At the r²SCAN+rVV10 with HSE06 band edges level, a monoclinic Ni₅Ge₃(100) contact on monoclinic Y₂SiO₅(101̄) (remark: this method failed a lab check: a barrier's change between two metals on one substrate) shows an electron barrier of 2.65 eV and a hole barrier of 3.91 eV.

According to r²SCAN+rVV10 with HSE06 band edges, a rock-salt ThSe(100) contact on hexagonal CdSe(101̄0) (remark: this method failed a lab check: a barrier's change between two metals on one substrate) has an electron barrier of 0.0246 eV and a hole barrier of 1.43 eV.

According to r²SCAN+rVV10 with HSE06 band edges, a fcc Co(100) contact on orthorhombic Cs₂P₃(001) (remark: this method failed a lab check: a barrier's change between two metals on one substrate) has an electron barrier of 1.32 eV and a hole barrier of 0.0651 eV.

At the r²SCAN+rVV10 with HSE06 band edges level, the 1L-ZrS₂/TaS₂ interface (remark: this method failed a lab check: a barrier's change between two contacts, against spectra) shows an electron barrier of 1.02 eV and a hole barrier of 0.970 eV.